First-principles data

## a Se vacancy with added O near the interface of amorphous Al2O3 on monolayer WSe2, 1.6 Å into the monolayer WSe2 from interface 1
HSE06+D3(BJ) results
remark: one site in one model; includes a wider rearrangement of the stack; an unsure charge correction; this method missed its lab check
(0/-2) charge transition level above the VBM of monolayer WSe2: 1.61 eV

## oxygen vacancy with added NH near the interface of amorphous HfO2 on monolayer WSe2, depth in a-HfO2 = 2.0 Å, relative to interface 1
HSE06+D3(BJ) results
remark: one site in one model; one charge is only metastable; the passivant doesn't stay bonded at the defect; this method missed its lab check
(0/-1) charge transition level above the VBM of monolayer WSe2: 4.32 eV